DFT results

| formula | symmetry | system | method | remark | result |
|---|---|---|---|---|---|
| α-aluminium | - | vacancy-mediated Zr diffusion on the Al sublattice, path: the lowest for long-range travel | r²SCAN | - | E_m 1.34 eV |
| zirconium disilicide | No. 63 | V_Zr-V_Si divacancy | RPBE | the same calculation in r2SCAN missed its lab check on diffusion in compounds; a lower path may exist | activation energy for migration along [100] 2.09 eV; activation energy for diffusion along a (formation + migration), stoichiometric crystal at 300 °C 4.35 eV; migration barrier along c 2.08 eV; Q∥c (formation plus migration), stoichiometric crystal at 300 °C 4.33 eV |
| zirconium(IV) carbide | No. 225 | migration of the Ru interstitial | RPBE on r2SCAN geometries | not checked against measurements | activation energy for migration in three dimensions 0.76 eV; formation energy of the highest transition state for Ru migration, referenced to bulk Ru 8.06 eV |
| the Mo adatom on Mo/Si-terminated A15 Mo3Si(100) | - | ideal cut, lowest-energy termination | GGA-PBEsol | the same calculation in r2SCAN missed its lab check on pure metals' adatoms | fast-axis migration energy (faster of two orthogonal surface axes) 1.83 eV; activation energy of diffusion, formation plus migration (along the faster of two perpendicular surface axes, stoichiometric crystal at 300 °C) 3.20 eV; migration barrier E_m along the slower of two orthogonal in-plane axes 1.89 eV; activation energy of diffusion, formation plus migration (along the slower of two perpendicular surface axes, stoichiometric crystal at 300 °C) 3.26 eV |